Calculated properties

crystal; space group; theory; remark; result
Ba5Pd2Sb; I4/mcm; r²SCAN; metallic, and in good metals electrons carry most of the heat; "K/μ 2.47; compressional wave velocity 2.62 km/s; transverse acoustic velocity 1.34 km/s; Debye sound velocity vD 1.50 km/s; ΘD 134 K; minimal lattice thermal conductivity (k_min) 0.26 W m⁻¹ K⁻¹"
MgMnV5O12; P1; r2SCAN+U; -; "elastic modulus c45 -7.0 GPa; elastic modulus c46 -8.0 GPa; elastic modulus c56 0.6 GPa"
Cu3SiS4; Pmn21; r²SCAN; -; bulk modulus B0 89 GPa
CaPdF4; P2_1/c; r2SCAN shifted to the HSE06 gap; -; "n∞ 1.63; optical dielectric constant 2.67; refractive index at a wavelength of 589 nm 1.66; birefringence Δn at long wavelengths 0.062; birefringence value (Δn) at λ = 589 nm 0.082; Abbe number (νd) 25"
SrNiIn; Pnma; r²SCAN; -; "mean Bader effective charge QB of Sr 1.27 e; mean Bader effective charge QB of Ni -0.90 e; mean Bader effective charge QB of In -0.37 e"
Au4In3Sb; Pmm2; r²SCAN; -; "mean Bader effective charge QB of Au -0.70 e; mean Bader effective charge QB of In 0.77 e; mean Bader effective charge QB of Sb 0.50 e"
HgInAlSe4; I-4; r2SCAN+rVV10; -; "in-plane (ab) electron effective mass 0.14 m_0; electron effective mass along c 0.26 m_0"
HfNiPdIn; F-43m; r²SCAN; -; "plasma energy 4.53 eV; rms electron group velocity at EF 4.58 ×10⁵ m/s; product of resistivity and mean free path 11.4 ×10⁻¹⁶ Ω m²"
NaMn(SO4)2; C2/m; r2SCAN+U; -; "mean Bader effective charge QB of Na 0.92 e; mean Bader effective charge QB of Mn 1.98 e; mean Bader effective charge QB of S 4.10 e; mean Bader effective charge QB of O -1.39 e"
ZnNiPdO4; Imma; r2SCAN+U; -; electron effective mass 0.57 m_0
InAlSe2; P-1; r2SCAN+rVV10; -; "effective hole mass along a direction 21 degrees from the crystallographic b axis 0.23 m_0; effective hole mass along a direction 9° from the a axis 0.31 m_0; mh at 6° to the (001) plane normal 1.9 m_0"
NaHgAlCl4; P2_1/m; r2SCAN+rVV10; -; "Al–Cl nearest-neighbor distance 2.12 Å; Na–Cl nearest-neighbor distance 2.80 Å; Hg–Cl nearest-neighbor distance 3.62 Å"